Computed values

TaWCr₂ [Fm3̄m] by DFT-r2SCAN => DOS(EF) (with SOC) 0.53 per eV per atom, cohesion energy calculated with SO coupling 5.44 eV atom⁻¹
LaRhPt₄ [Cmmm] by DFT-r2SCAN => DOS(EF) (with SOC) 0.53 per eV per atom, cohesion energy calculated with SO coupling 5.69 eV atom⁻¹
NiMnTeS [R3m] by r2SCAN+rVV10 => DOS(EF) (with SOC) 0.42 per eV per atom
Ti2PdPtGa2 [P-6m2] by DFT-r2SCAN => DOS(EF) (with SOC) 0.40 per eV per atom
Na₂AuGa₃ [Cm] by DFT-r2SCAN => DOS(EF) (with SOC) 0.26 per eV per atom
Sn5As4Se [C2/m] by DFT-r2SCAN => DOS(EF) (with SOC) 0.44 per eV per atom
BaAu₆Ga₂Ge₂ [P1̄] by DFT-r2SCAN => DOS(EF) (with SOC) 0.33 per eV per atom
W₄Mo₄Cr [Fmmm] by DFT-r2SCAN => DOS(EF) (with SOC) 0.47 per eV per atom
HfPd4Au4 [I4/mmm] by DFT-r2SCAN => DOS(EF) (with SOC) 0.21 per eV per atom
BaGa₂Sn₃ [P6/mmm] by DFT-r2SCAN => DOS(EF) (with SOC) 0.42 per eV per atom
PdPtAl3 [P3m1] by DFT-r2SCAN => DOS(EF) (with SOC) 0.17 per eV per atom
Tl₃Cu₂Br₂Cl₅ [I4/mmm] by r2SCAN+rVV10 => DOS(EF) (with SOC) 0.20 per eV per atom
Ta₂V₁₁ [R3̄m] by DFT-r2SCAN => DOS(EF) (with SOC) 0.86 per eV per atom, cohesion energy calculated with SO coupling 5.08 eV atom⁻¹
LaScSn [I4/mmm] by DFT-r2SCAN => DOS(EF) (with SOC) 0.56 per eV per atom
WPt₂Si₃ [Pmc2₁] by DFT-r2SCAN => DOS(EF) (with SOC) 0.17 per eV per atom, cohesion energy calculated with SO coupling 5.83 eV atom⁻¹
Ti₂MnIr₂AuGa₂ [Pmm2] by DFT-r2SCAN => DOS(EF) (with SOC) 0.25 per eV per atom
Pd₃Bi₂As₂ [P2₁/c] by DFT-r2SCAN => DOS(EF) (with SOC) 0.48 per eV per atom
YPt2GaGe [P4/nmm] by DFT-r2SCAN => DOS(EF) (with SOC) 0.51 per eV per atom
VSiTe₃ [P1̄] by r2SCAN+rVV10 => DOS(EF) (with SOC) 0.37 per eV per atom
LiIr₃ [Imm2] by DFT-r2SCAN => DOS(EF) (with SOC) 0.66 per eV per atom, cohesion energy calculated with SO coupling 5.39 eV atom⁻¹
CePtIn [P-62m] by DFT-r2SCAN => DOS(EF) (with SOC) 1.47 per eV per atom
HfMo₄ [C2/m] by DFT-r2SCAN => DOS(EF) (with SOC) 0.54 per eV per atom
ScZr₂Sn [Cmcm] by DFT-r2SCAN => DOS(EF) (with SOC) 0.43 per eV per atom
La6AsTe3S2 [C2/m] by r2SCAN+rVV10 => DOS(EF) (with SOC) 0.40 per eV per atom
Hf2In3 [P4/m] by DFT-r2SCAN => DOS(EF) (with SOC) 0.49 per eV per atom
Tl2U3Se6 [C2/m] by r2SCAN+rVV10 => DOS(EF) (with SOC) 0.35 per eV per atom
HfTiAl₂ [P4/mmm] by DFT-r2SCAN => DOS(EF) (with SOC) 0.75 per eV per atom, cohesion energy calculated with SO coupling 4.86 eV atom⁻¹
Au₂ZnAl [P4mm] by DFT-r2SCAN => DOS(EF) (with SOC) 0.25 per eV per atom
Ag₃Te₂Se₄ [C2/m] by r2SCAN+rVV10 => DOS(EF) (with SOC) 0.33 per eV per atom
Mg₅PdAu₂ [Pbam] by DFT-r2SCAN => DOS(EF) (with SOC) 0.34 per eV per atom
RuSbTe [Pmn2₁] by DFT-r2SCAN => DOS(EF) (with SOC) 0.47 per eV per atom
Ni₄PdPt [C2/m] by DFT-r2SCAN => DOS(EF) (with SOC) 1.20 per eV per atom